First-principles data

zinc-blende ZnS(110), with one H2S for each top Zn, a third of them split into SH and H, reaction S-H* + MoO2Cl2 → S-MoO2Cl* + HCl (first ligand exchange), periodic surface cell, 1.22 nm² by ωB97M-V//r2SCAN+rVV10 (remark: not checked against measurements; the reference surface relaxed to a lower form) -> adsorption energy before reaction, E(adsorbed) − E(separated) -0.88 eV, reaction energy after desorption of the gaseous product, relative to the separated reactants -0.32 eV, E(separated products, best site found) − E(separated reactants) -0.41 eV, E(adsorbed products) − E(separated reactants), before desorption -0.65 eV, desorption energy of the gaseous product 0.33 eV
an adlayer of NH3 on Rh(211), 1.07 nm² cell by harmonic free energies on rev-vdW-DF2 (remark: rough, and ignores reactions) -> equilibrium surface coverage at 200 °C under 10 Pa of NH3 0.9 per nm², equilibrium surface coverage at 300 °C under 10 Pa of NH3 0.0 per nm², equilibrium surface coverage at 400 °C under 10 Pa of NH3 0.0 per nm²
tungstenite (tungsten disulfide) [P6_3/mmc], (C_S + v_W) complex, polytype 2H, measured unit-cell dimensions, charge q = -2 by r2SCAN meta-GGA (remark: such values missed their lab check, which had only other elements) -> W 4f binding energy shift relative to defect-free bulk in the initial-state approximation (single atom 3.1 Å from the defect centre) -1.14 eV, S 2p binding energy shift relative to defect-free bulk in the initial-state approximation (single atom 3.1 Å from the defect centre) -1.02 eV, S 2p binding energy shift relative to defect-free bulk in the initial-state approximation (single atom 3.4 Å from the defect centre) -1.89 eV, initial-state S 2p core-level binding-energy shift relative to the perfect crystal (single atom 3.6 Å from the defect center, lower value of the 2 inequivalent sites at that distance) -1.03 eV, initial-state S 2p core-level shift (CLS, binding-energy scale) from pristine bulk for one atom in the shell 3.6 Å from the defect center, higher in value of the shell's 2 site classes -0.92 eV, initial-state W 4f core-level binding-energy shift relative to the perfect crystal (single atom 3.7 Å from the defect center, lower value of the 2 inequivalent sites at that distance) -0.92 eV
orthorhombic PtZr [Cmcm], after r2SCAN structural relaxation, unit cell with a < c < b by PBEsol + Boltzmann transport with a constant mean free path (remark: the same calculation in r2SCAN missed its lab check; the lattice has imaginary phonons at 295 K in one or more functionals) -> apparent carrier concentration from the magnitude of the mean Hall coefficient at 295 K 2.36 ×10²² cm⁻³, Hall mobility per nm of mean free path at 295 K 1.50 cm²/(V s)
CH2N adsorbed on Ni/Si-terminated NiSi(010) (axes b < a < c) by rev-vdW-DF2 (remark: this method missed its lab check) -> formation energy E_f with respect to gaseous CH4, NH3 and H2 0.89 eV
gaseous Sn(CH2Ph)Cl3⁺, doublet, cation of: (benzyl)trichlorotin by ωB97X-D3(BJ) -> distance from the tin centre to a ligand carbon atom 2.219 angstrom, distance from the Sn centre to the nearest ligand Cl atom 2.259 angstrom, center-to-ligand d_max(Sn–Cl) 2.269 angstrom, ∠C–Sn–Cl 106 deg, narrowest Cl–Sn–Cl angle 112 deg, maximum Cl-Sn-Cl angle 113 deg
cleavage of acac* into CH3C(O)CHC(CH2)O* and H* on Al/Ir-terminated IrAl(110), acac: acetylacetonate by RPBE//rev-vdW-DF2 (remark: not checked against measurements) -> reaction energy E_rxn, non-interacting separate adsorbates -0.39 eV
4H-silicon carbide, (v_Si + O_i) complex, 4H polytype, charge +1, spin 1/2, on the hexagonal site of Si, about Cs symmetry, nucleus: Si with 4 C at 1.87 to 1.98 Å, 3.15 Å from the atom with the most spin by DD-PBE0 on HSE06 geometries (remark: a lower, rearranged state exists; the isotropic part lacks core polarization) -> isotropic HFCC of ²⁹Si 2.63 MHz, anisotropic part b of the silicon-29 hyperfine interaction (where A∥ = a + 2b) -0.43 MHz
gas-phase electron-impact dissociative ionization Ta(O)H + e⁻ → O⁺ + TaH + 2e⁻ by CCSD(T)//ωB97X-D3(BJ) (remark: not checked against measurements; includes a large, rough spin-orbit shift; a ground state's spin is unsure) -> reaction threshold energy from thermochemistry at 0 K 21.50 eV
alpha-tin monoxide [P4/nmm], point defect Cr_Sn, Δμi = 0 for all elements, relative to the elemental phases by rev-vdW-DF2 with HSE06 band edges (remark: an unsure finite-size correction; not checked against measurements) -> formation energy (EF = Eg/2) 0.25 eV, equilibrium charge state for a mid-gap Fermi level 0.00 e
splitting of chemisorbed SiClCH2CHCH2 into adsorbed SiCH2CHCH2 and a chlorine adatom on Si-terminated NiSi2(111) by optB88-vdW//rev-vdW-DF2 (remark: not checked against measurements) -> reaction energy E_rxn, non-interacting separate adsorbates -0.06 eV
N2O on the Si0.5Ge0.5(100) surface bearing OH on Si and H on Ge of every dimer in the alternate-side configuration, coverage 0.82 per nm², reacted: split into N2 (unbound) and O (on Si), 1 N-O bond opened by HSE06-D3//r2SCAN+rVV10 (remark: not checked against measurements; one random arrangement of the alloy; other products may be lower) -> reactive chemisorption energy, gas-phase reference (negative = exothermic) -4.51 eV